LAK on r2SCAN geometries run on a-InGaZnO4 at a low density of 4.75 g/cm³, H atom (neighbours Ga at 1.64 Å (which has 3 O), Zn at 1.75 Å (3 O); nearest O at 2.87 and 2.92 Å) at an O vacancy holding one H (charge 0; as H on metal; the missing O was bonded to 1 In, 1 Ga and 1 Zn; nearest metals Zn at 1.7 Å, Ga at 1.9 Å, In at 2.8 Å, Ga at 3.2 Å and Zn at 3.7 Å) (remark: not checked against measurements; a learned potential made the glass; it may ionize in a larger cell; this form is never the stable one in HSE06) finished: Fermi contact term of the ¹H hyperfine interaction = 25.2 MHz, ¹H A-tensor principal value (smallest by absolute value) = 20.9 MHz, ¹H hyperfine coupling tensor principal component (intermediate in magnitude) = 22.4 MHz, ¹H A-tensor principal value (largest by absolute value) = 32.5 MHz
r2SCAN meta-GGA run on amorphous oxide of Ga and Zn in the atomic ratio 5:1, H atom (neighbours Ga at 1.59 Å (which has 3 O), Ga at 1.98 Å (3 O); nearest O at 2.44 and 2.67 Å) at an O vacancy holding one H (charge 0; as H on metal; the missing O was bonded to 3 Ga and 1 Zn; nearest metals Ga at 1.6 Å, Ga at 1.9 Å, Ga at 2.3 Å, Zn at 2.7 Å and Ga at 3.4 Å) (remark: not checked against measurements; a learned potential made the glass; this form is never the stable one in HSE06) finished: Fermi contact term of the ¹H hyperfine interaction = 76.7 MHz, ¹H A-tensor principal value (smallest by absolute value) = 67.6 MHz, ¹H hyperfine coupling tensor principal component (intermediate in magnitude) = 68.9 MHz, ¹H A-tensor principal value (largest by absolute value) = 93.6 MHz
HSE06 on r2SCAN geometries run on amorphous oxide of Ga and Zn in the atomic ratio 2:1, H atom (neighbours Ga at 1.71 Å (which has 3 O), Ga at 1.72 Å (4 O); nearest O at 2.50 and 2.54 Å) at an O vacancy holding one H (charge 0; as H on metal; the missing O was bonded to 3 Ga; nearest metals Ga at 1.7 Å, Ga at 1.9 Å, Ga at 2.2 Å, Zn at 3.1 Å and Ga at 3.1 Å) (remark: not checked against measurements; a learned potential made the glass; this form is never the stable one in HSE06) finished: Fermi contact term of the ¹H hyperfine interaction = 138 MHz, ¹H A-tensor principal value (smallest by absolute value) = 128 MHz, ¹H hyperfine coupling tensor principal component (intermediate in magnitude) = 129 MHz, ¹H A-tensor principal value (largest by absolute value) = 158 MHz
r2SCAN meta-GGA run on amorphous In-Ga-Zn oxide (In:Ga:Zn = 1:4:1), H atom (neighbours Ga at 1.59 Å (which has 3 O), Ga at 1.92 Å (5 O); nearest O at 2.46 and 2.57 Å) at an O vacancy holding one H (charge 0; as H on metal; the missing O was bonded to 1 In and 3 Ga; nearest metals Ga at 1.8 Å, Ga at 2.0 Å, Ga at 2.4 Å, In at 2.5 Å and Ga at 3.3 Å) (remark: not checked against measurements; a learned potential made the glass; this form is never the stable one in HSE06) finished: Fermi contact term of the ¹H hyperfine interaction = 1 MHz, ¹H A-tensor principal value (smallest by absolute value) = 0.1 MHz, ¹H hyperfine coupling tensor principal component (intermediate in magnitude) = 0.4 MHz, ¹H A-tensor principal value (largest by absolute value) = 2.5 MHz